C on Al's site in wurtzite AlN (space group P63mc) (neutral, 1 unpaired electron, C relaxed off the site, 1e20 defects/cm³, averaged over directions) was studied in r²SCAN + T-matrix and Boltzmann transport (remark: this method missed its lab check; leaves out scattering by the defect's spin or reorientation), where its LTC at room temperature with the defect modelled solely by its mass difference ΔM equals 300 W m⁻¹ K⁻¹ and its lattice thermal conductivity at room temperature with defect scattering from force-constant changes only equals 184 W m⁻¹ K⁻¹.

Magnesium in an interstitial position (Mg_i) in cubic diamond (carbon) (neutral) was studied in PBEsol (partly with r²SCAN force constants) + T-matrix and Boltzmann transport (remark: the same calculation in r2SCAN missed its lab check; from a small supercell, whose images affect the defect strongly), where its phonon thermal conductivity at room temperature and a defect density of 1 × 10¹⁷ cm⁻³ equals 2290 W m⁻¹ K⁻¹, its phonon heat conductivity for 1 × 10¹⁸ defects per cubic centimetre at room temperature equals 2090 W m⁻¹ K⁻¹, its κph (T = 300 K, n_def = 1 × 10¹⁹ cm⁻³) equals 1280 W m⁻¹ K⁻¹ and its phononic thermal conductivity at room temperature with 1 × 10²⁰ defects per cubic centimeter equals 471 W m⁻¹ K⁻¹.

Indium-site zinc (ZnIn) in cubic diindium trioxide (C2-symmetric In site, charge -1, no free-carrier scattering, 1e20 defects/cm³) was studied in HSE06 (partly with r²SCAN force constants) + T-matrix and Boltzmann transport (remark: the same calculation in r2SCAN missed its lab check on dopants that give free carriers; the defect's scattering is probably a little low), where its κL (300 K, boundary MFP 20 nm) equals 3.68 W m⁻¹ K⁻¹, its κL (300 K, boundary MFP 100 nm) equals 6.03 W m⁻¹ K⁻¹ and its κL (300 K, boundary MFP 1000 nm) equals 9.96 W m⁻¹ K⁻¹.

Gallium-site beryllium (BeGa) in IGZO (ZnInGaO4) (space group No. 160) (ordered model, charge -1, no free-carrier scattering, averaged over directions) was studied in r²SCAN + T-matrix and Boltzmann transport (remark: this method missed its lab check on dopants that give free carriers; the defect's scattering is probably a little low; the real, disordered material conducts heat much less well), where its phonon thermal conductivity at room temperature and a defect density of 1 × 10¹⁷ cm⁻³ equals 24.8 W m⁻¹ K⁻¹, its phonon heat conductivity for 1 × 10¹⁸ defects per cubic centimetre at room temperature equals 24.7 W m⁻¹ K⁻¹, its κph (T = 300 K, n_def = 1 × 10¹⁹ cm⁻³) equals 24.2 W m⁻¹ K⁻¹, its phononic thermal conductivity at room temperature with 1 × 10²⁰ defects per cubic centimeter equals 21.1 W m⁻¹ K⁻¹ and its phonon thermal conductivity at room temperature and a defect density of 1 × 10²¹ cm⁻³ equals 12.8 W m⁻¹ K⁻¹.

Gallium-site zirconium (ZrGa) in zincblende gallium monophosphide (charge +1, no free-carrier scattering, 1e20 defects/cm³) was studied in r²SCAN + T-matrix and Boltzmann transport (remark: this method missed its lab check on dopants that give free carriers; the defect's scattering is probably a little low), where its κL (300 K, boundary MFP 20 nm) equals 6.00 W m⁻¹ K⁻¹, its κL (300 K, boundary MFP 100 nm) equals 12.4 W m⁻¹ K⁻¹ and its κL (300 K, boundary MFP 1000 nm) equals 22.6 W m⁻¹ K⁻¹.

Silicon-site molybdenum (MoSi) in 4H-carborundum (4H polytype, quasi-cubic (k) Si site, neutral, 2 unpaired electrons, 1e20 defects/cm³, averaged over directions) was studied in PBEsol (partly with r²SCAN force constants) + T-matrix and Boltzmann transport (remark: the same calculation in r2SCAN missed its lab check; leaves out scattering by the defect's spin or reorientation; from a small supercell, whose images affect the defect strongly), where its LTC at room temperature with the defect modelled solely by its mass difference ΔM equals 183 W m⁻¹ K⁻¹ and its lattice thermal conductivity at room temperature with defect scattering from force-constant changes only equals 231 W m⁻¹ K⁻¹.

Within r²SCAN + T-matrix and Boltzmann transport, gallium-site zirconium (ZrGa) in zincblende gallium monoarsenide (charge +1, no free-carrier scattering, 1e20 defects/cm³) (remark: this method missed its lab check on dopants that give free carriers; the defect's scattering is probably a little low) is found to have a lattice thermal conductivity at room temperature with defect scattering from force-constant changes only of 24.7 W m⁻¹ K⁻¹.

Within PBEsol (partly with r²SCAN force constants) + T-matrix and Boltzmann transport, aluminum-site beryllium (BeAl) in α-aluminum(III) oxide (charge -1, Be relaxed off the site, no free-carrier scattering, 1e20 defects/cm³) (remark: the same calculation in r2SCAN missed its lab check on dopants that give free carriers; the defect's scattering is probably a little low) is found to have a κ_lat perpendicular to c at room temperature of 31.9 W m⁻¹ K⁻¹ and a phonon thermal conductivity parallel to the c-axis at room temperature of 31.1 W m⁻¹ K⁻¹.

Within HSE06 (partly with r²SCAN force constants) + T-matrix and Boltzmann transport, gallium-site beryllium (BeGa) in β-gallium sesquioxide (tetrahedral Ga site, charge -1, no free-carrier scattering, 1e20 defects/cm³, averaged over directions) (remark: the same calculation in r2SCAN missed its lab check on dopants that give free carriers; the change in the bonds probably reaches beyond the atoms calculated) is found to have a LTC at room temperature with the defect modelled solely by its mass difference ΔM of 15.6 W m⁻¹ K⁻¹.

Within PBEsol (partly with r²SCAN force constants) + T-matrix and Boltzmann transport, phosphorus-site chlorine (ClP) in zincblende indium monophosphide (space group No. 216) (charge +2, no free-carrier scattering, 1e20 defects/cm³) (remark: the same calculation in r2SCAN missed its lab check on dopants that give free carriers; the defect's scattering is probably a little low) is found to have a κL (300 K, boundary MFP 20 nm) of 3.40 W m⁻¹ K⁻¹, a κL (300 K, boundary MFP 100 nm) of 6.52 W m⁻¹ K⁻¹ and a κL (300 K, boundary MFP 1000 nm) of 11.1 W m⁻¹ K⁻¹.

Within r²SCAN + T-matrix and Boltzmann transport, Sb on Ge's site in rutile GeO2 (space group P42/mnm) (charge +1, no free-carrier scattering, 1e20 defects/cm³, averaged over directions) (remark: this method missed its lab check on dopants that give free carriers; the defect's scattering is probably a little low) is found to have a lattice thermal conductivity at room temperature with defect scattering from force-constant changes only of 51.3 W m⁻¹ K⁻¹.

Within HSE06 (partly with r²SCAN force constants) + T-matrix and Boltzmann transport, gallium-site erbium (ErGa) in wurtzite gallium mononitride (neutral, averaged over directions) (remark: the same calculation in r2SCAN missed its lab check; from a small supercell, whose images affect the defect strongly) is found to have a phonon thermal conductivity at room temperature and a defect density of 1 × 10¹⁷ cm⁻³ of 237 W m⁻¹ K⁻¹, a phonon heat conductivity for 1 × 10¹⁸ defects per cubic centimetre at room temperature of 229 W m⁻¹ K⁻¹, a κph (T = 300 K, n_def = 1 × 10¹⁹ cm⁻³) of 188 W m⁻¹ K⁻¹, a phononic thermal conductivity at room temperature with 1 × 10²⁰ defects per cubic centimeter of 100 W m⁻¹ K⁻¹ and a phonon thermal conductivity at room temperature and a defect density of 1 × 10²¹ cm⁻³ of 32.8 W m⁻¹ K⁻¹.

Boron-site tungsten (WB) in c-boron nitride (neutral, 1 unpaired electron) was studied in r²SCAN + T-matrix and Boltzmann transport (remark: this method missed its lab check; leaves out scattering by the defect's spin or reorientation; the force constants are rough), where its phonon thermal conductivity at room temperature and a defect density of 1 × 10¹⁷ cm⁻³ equals 798 W m⁻¹ K⁻¹, its phonon heat conductivity for 1 × 10¹⁸ defects per cubic centimetre at room temperature equals 750 W m⁻¹ K⁻¹, its κph (T = 300 K, n_def = 1 × 10¹⁹ cm⁻³) equals 587 W m⁻¹ K⁻¹, its phononic thermal conductivity at room temperature with 1 × 10²⁰ defects per cubic centimeter equals 250 W m⁻¹ K⁻¹ and its phonon thermal conductivity at room temperature and a defect density of 1 × 10²¹ cm⁻³ equals 49.9 W m⁻¹ K⁻¹.

Within PBEsol (partly with r²SCAN force constants) + T-matrix and Boltzmann transport, silicon-site antimony (SbSi) in zincblende GeSi (space group No. 216) (ordered model, charge +1, no free-carrier scattering, 1e20 defects/cm³) (remark: the same calculation in r2SCAN missed its lab check on dopants that give free carriers; the real, disordered material conducts heat much less well) is found to have a LTC at room temperature with the defect modelled solely by its mass difference ΔM of 53.3 W m⁻¹ K⁻¹ and a lattice thermal conductivity at room temperature with defect scattering from force-constant changes only of 88.8 W m⁻¹ K⁻¹.

Sn on Al's site in zinc-blende AlAs (space group F-43m) (charge +1, no free-carrier scattering, 1e20 defects/cm³) was studied in r²SCAN + T-matrix and Boltzmann transport (remark: this method missed its lab check on dopants that give free carriers; the defect's scattering is probably a little low), where its lattice thermal conductivity at room temperature with defect scattering from force-constant changes only equals 81.2 W m⁻¹ K⁻¹.

P on Mg's site in MgO (space group Fm-3m) (charge +3, no free-carrier scattering, 1e20 defects/cm³) was studied in HSE06 (partly with r²SCAN force constants) + T-matrix and Boltzmann transport (remark: the same calculation in r2SCAN missed its lab check on dopants that give free carriers; the defect's scattering is probably a little low), where its lattice thermal conductivity at room temperature with defect scattering from force-constant changes only equals 43.3 W m⁻¹ K⁻¹.